DFT results

GGA-PBEsol run on Ag2AlF5, (010) film, about 14 Å thick (on the ordered crystal's own axes), with Cl for the outermost F finished: conduction band minimum below the vacuum level = 6.04 eV
r²SCAN+D3(BJ) run on TeP2O6F2 (space group No. 147), atomically thin sheet, 1-layer slab finished: conduction band minimum below the vacuum level = 3.12 eV
rev-vdW-DF2 run on MgCdSSe(100) surface (space group No. 31), film thickness 10.4 Å finished: conduction band minimum below the vacuum level = 4.13 eV
r²SCAN run on tetragonal YNbO4(001) surface (space group No. 88), film thickness 10.9 Å finished: conduction band minimum below the vacuum level = 3.39 eV
r²SCAN run on Zn5S2SeTe2(11-20) surface (space group No. 160), film thickness 8.1 Å finished: conduction band minimum below the vacuum level = 3.31 eV
r²SCAN run on Te2As2Se, atomically thin sheet finished: conduction band minimum below the vacuum level = 4.09 eV
MS-B86bl run on Pd2S3 (space group No. 59), atomically thin sheet, 1-layer slab finished: conduction band minimum below the vacuum level = 4.22 eV
r²SCAN+rVV10 run on KHS(11-20) surface (space group No. 160), film thickness 7.4 Å finished: conduction band minimum below the vacuum level = 1.43 eV
GGA-PBEsol run on In4S5Br, atomically thin sheet, two solute atoms near each other (remark: doubtful) finished: conduction band minimum below the vacuum level = 4.54 eV
EV93 run on GeHfO3(11-20) surface (space group No. 160), film thickness 5.8 Å finished: conduction band minimum below the vacuum level = 2.42 eV
GGA-PBEsol run on ordered Ga0.4Al0.6N(100) surface (space group No. 12), film thickness 9.8 Å finished: conduction band minimum below the vacuum level = 2.92 eV
HSE run on wurtz-stannite Ag2ZnSiS4(110) surface, film thickness 10.0 Å finished: conduction band minimum below the vacuum level = 3.15 eV
HSE12s run on Bi2Sb2S3Se3, Sn_Sb defect (6-fold site) in a sheet, 1 in every 12 substituted (remark: doubtful) finished: conduction band minimum below the vacuum level = 4.91 eV
TASK run on Hf3TiS2Se6 (space group No. 5), atomically thin sheet, 2-layer finished: conduction band minimum below the vacuum level = 5.12 eV
vdW-DF3-opt1 run on Hf2TiSiC4(11-20) surface (space group No. 156), film thickness 8.5 Å finished: conduction band minimum below the vacuum level = 3.09 eV
DFT-LDA run on Mg2Cd2S3Te(11-20) surface (space group No. 156), film thickness 4.2 Å finished: conduction band minimum below the vacuum level = 3.39 eV
r²SCAN run on AlP3(11-20) surface (space group No. 166), film thickness 10.6 Å finished: conduction band minimum below the vacuum level = 4.97 eV
mBEEF run on BaMgS2(100) surface (space group No. 59), film thickness 12.5 Å finished: conduction band minimum below the vacuum level = 1.90 eV
GGA-PBEsol run on PbZrO3(100) surface (space group No. 14), film thickness 13.9 Å finished: conduction band minimum below the vacuum level = 2.40 eV
MS-B86bl run on NbPo2H (space group No. 160), atomically thin sheet, 2-layer finished: conduction band minimum below the vacuum level = 3.38 eV
rev-vdW-DF2 run on Ga2Se5 (space group No. 12), atomically thin sheet, 1-layer slab finished: conduction band minimum below the vacuum level = 4.15 eV
HISS run on CuAsSe2, (100) film, about 8 Å thick (on the ordered crystal's own axes), with P for the outermost As finished: conduction band minimum below the vacuum level = 4.77 eV
r²SCAN+D3(BJ) run on RhPoBr (space group No. 12), atomically thin sheet, 2-layer finished: conduction band minimum below the vacuum level = 4.06 eV
vdW-DF2 run on InGa2AlO6 (space group C2/c), (001) surface, 10.4 Å film finished: conduction band minimum below the vacuum level = 5.55 eV
WC run on CsIBr2(11-20) surface (space group No. 166), film thickness 12.8 Å finished: conduction band minimum below the vacuum level = 3.97 eV
r²SCAN+D3(BJ) run on SiTe (space group No. 36), atomically thin sheet, 2-layer finished: conduction band minimum below the vacuum level = 3.87 eV
DFT-LDA run on Ga6Te2Se3S (space group No. 8), atomically thin sheet, 2-layer (remark: doubtful) finished: conduction band minimum below the vacuum level = 4.39 eV
GGA-PBEsol run on InP, (100) film, about 14 Å thick, with As for the outermost P finished: conduction band minimum below the vacuum level = 4.10 eV
r²SCAN run on PbSb2O6-type MnSb2O6(11-20) surface, film thickness 5.2 Å (remark: doubtful: the cell's symmetry or starting geometry may have kept it from a lower structure) finished: conduction band minimum below the vacuum level = 5.97 eV
HSE run on K2CdSbH(010) surface (space group No. 11), film thickness 4.8 Å finished: conduction band minimum below the vacuum level = 1.29 eV
AM05 run on Sc2In2GaN5(110) surface (space group No. 12), film thickness 12.1 Å finished: conduction band minimum below the vacuum level = 3.16 eV
HSE run on ordered Ge0.4Si0.6(001) surface (space group No. 15), H-passivated thin film, t = 15.5 Å finished: conduction band minimum below the vacuum level = 3.43 eV